DFT results

With r2SCAN, we obtain for rhombohedral MgAg₈Ga₆ [R3̄, No. 148] a field gradient Vzz (Mg) of -1.12 ×10²¹ V/m², a field gradient's asymmetry (Mg) of 0.00, a quadrupole coupling size (Mg) of 5.40 MHz, a highest NQR line (Mg) of 1.62 MHz, a field gradient Vzz (Ga) of -4.01 ×10²¹ V/m² and a field gradient's asymmetry (Ga) of 0.02.